Simulation summary

Calculations on the hydrogen-oxygen pair (H<sub>i</sub>–O<sub>i</sub>) in α-quartz SiO<sub>2</sub> (P3<sub>2</sub>21, No. 154) (charge +1, C1 symmetry, atom: the defect's O, with 1 H and 1 O as neighbours) with DFT (r2SCAN) yield a bond angle H-O-O of 103 degrees.